{"formula": "BaLi4Sb2", "sg": "R-3m", "case": "+2.25% shear strain between [0001] and [11-20]", "xc": "PBEsol", "onset of the high-absorption region (α ≥ 10/μm) [eV]": 1.490, "spectral reflectance at 589 nm [%]": 38.15, "index of refraction at 589 nm": 3.659, "extinction coefficient k at 589 nm": 1.399, "index of refraction at 193 nm": 0.824, "extinction coefficient k at 193 nm": 1.794}
{"formula": "rhombohedral double perovskite Ba2BiSbO6", "case": "under biaxial strain of +1% in the (0001) plane", "xc": "r²SCAN", "onset of the high-absorption region (α ≥ 10/μm) [eV]": 3.251, "spectral reflectance at 589 nm [%]": 16.20, "index of refraction at 589 nm": 2.347, "extinction coefficient k at 589 nm": 0.000, "index of refraction at 193 nm": 2.141, "extinction coefficient k at 193 nm": 0.878}
{"formula": "Mg5HgS4Se2", "sg": "P3m1", "case": "under biaxial strain of -4.5% in the (11-20) plane", "xc": "LAK", "onset of the high-absorption region (α ≥ 10/μm) [eV]": 3.822, "spectral reflectance at 589 nm [%]": 15.60, "index of refraction at 589 nm": 2.290, "extinction coefficient k at 589 nm": 0.171, "index of refraction at 193 nm": 3.005, "extinction coefficient k at 193 nm": 1.119}
{"formula": "CaZrNb2O8", "sg": "I-4m2", "case": "under +4.5% shear between [110] and [001]", "xc": "PBEsol", "onset of the high-absorption region (α ≥ 10/μm) [eV]": 4.253, "spectral reflectance at 589 nm [%]": 15.61, "index of refraction at 589 nm": 2.307, "extinction coefficient k at 589 nm": 0.000, "index of refraction at 193 nm": 2.432, "extinction coefficient k at 193 nm": 1.350}
{"formula": "CaH2", "sg": "P42/mnm", "xc": "LDA", "onset of the high-absorption region (α ≥ 10/μm) [eV]": 3.503, "spectral reflectance at 589 nm [%]": 12.75, "index of refraction at 589 nm": 2.111, "extinction coefficient k at 589 nm": 0.000, "index of refraction at 193 nm": 1.599, "extinction coefficient k at 193 nm": 0.938}
{"formula": "Xe", "sg": "Im-3m", "case": "under an applied pressure of 1.5 GPa", "experiment": "Xe (solid, Fm-3m) at ambient pressure: refractive index 1.49 (40 K)", "xc": "r2SCAN+D4", "onset of the high-absorption region (α ≥ 10/μm) [eV]": 7.855, "spectral reflectance at 589 nm [%]": 5.901, "index of refraction at 589 nm": 1.642, "extinction coefficient k at 589 nm": 0.000, "index of refraction at 193 nm": 1.925, "extinction coefficient k at 193 nm": 0.000}
{"formula": "Pb6S2SeTe3", "sg": "C2/m", "xc": "r²SCAN", "onset of the high-absorption region (α ≥ 10/μm) [eV]": 1.629, "spectral reflectance at 589 nm [%]": 56.74, "index of refraction at 589 nm": 6.455, "extinction coefficient k at 589 nm": 2.027, "index of refraction at 193 nm": 0.886, "extinction coefficient k at 193 nm": 1.373}
{"formula": "M'-LuTaO4", "sg": "P2/c", "case": "under biaxial strain of +1.5% in the (010) plane", "xc": "PBEsol", "onset of the high-absorption region (α ≥ 10/μm) [eV]": 4.483, "spectral reflectance at 589 nm [%]": 16.38, "index of refraction at 589 nm": 2.360, "extinction coefficient k at 589 nm": 0.000, "index of refraction at 193 nm": 2.453, "extinction coefficient k at 193 nm": 0.999}
{"formula": "LiAgAl2Sn2Se8", "sg": "Imm2", "case": "uniaxial strain ∥ [001]: +0.5%", "xc": "PBEsol", "onset of the high-absorption region (α ≥ 10/μm) [eV]": 2.114, "spectral reflectance at 589 nm [%]": 29.54, "index of refraction at 589 nm": 3.310, "extinction coefficient k at 589 nm": 0.465, "index of refraction at 193 nm": 1.613, "extinction coefficient k at 193 nm": 2.127}
{"formula": "KAlSe2", "sg": "I4/mcm", "xc": "HSE06", "onset of the high-absorption region (α ≥ 10/μm) [eV]": 4.747, "spectral reflectance at 589 nm [%]": 14.03, "index of refraction at 589 nm": 2.197, "extinction coefficient k at 589 nm": 0.000, "index of refraction at 193 nm": 2.580, "extinction coefficient k at 193 nm": 1.556}
{"formula": "In6PAs5", "sg": "R3", "xc": "r²SCAN", "onset of the high-absorption region (α ≥ 10/μm) [eV]": 2.050, "spectral reflectance at 589 nm [%]": 35.38, "index of refraction at 589 nm": 3.847, "extinction coefficient k at 589 nm": 0.565, "index of refraction at 193 nm": 1.238, "extinction coefficient k at 193 nm": 2.379}
{"formula": "AgBC4N4", "sg": "P-43m", "xc": "HSE06", "onset of the high-absorption region (α ≥ 10/μm) [eV]": 6.118, "spectral reflectance at 589 nm [%]": 4.638, "index of refraction at 589 nm": 1.549, "extinction coefficient k at 589 nm": 0.000, "index of refraction at 193 nm": 1.884, "extinction coefficient k at 193 nm": 0.464}
{"formula": "BeAg2GeS4", "sg": "I-4", "xc": "SOGGA", "onset of the high-absorption region (α ≥ 10/μm) [eV]": 2.179, "spectral reflectance at 589 nm [%]": 32.28, "index of refraction at 589 nm": 3.608, "extinction coefficient k at 589 nm": 0.275, "index of refraction at 193 nm": 2.303, "extinction coefficient k at 193 nm": 1.810}
{"formula": "fcc Ar", "experiment": "refractive index 1.291 (solid, at 589 nm, 20 K)", "xc": "HSE12+SOC", "onset of the high-absorption region (α ≥ 10/μm) [eV]": 11.11, "spectral reflectance at 589 nm [%]": 2.298, "index of refraction at 589 nm": 1.357, "extinction coefficient k at 589 nm": 0.000, "index of refraction at 193 nm": 1.407, "extinction coefficient k at 193 nm": 0.000}
{"formula": "SbN3", "sg": "R3", "xc": "r²SCAN", "onset of the high-absorption region (α ≥ 10/μm) [eV]": 2.011, "spectral reflectance at 589 nm [%]": 39.76, "index of refraction at 589 nm": 4.267, "extinction coefficient k at 589 nm": 0.769, "index of refraction at 193 nm": 1.584, "extinction coefficient k at 193 nm": 1.281}
{"formula": "Li2TlCl5", "sg": "I4mm", "xc": "B3PW91", "onset of the high-absorption region (α ≥ 10/μm) [eV]": 4.521, "spectral reflectance at 589 nm [%]": 5.016, "index of refraction at 589 nm": 1.577, "extinction coefficient k at 589 nm": 0.000, "index of refraction at 193 nm": 1.745, "extinction coefficient k at 193 nm": 0.344}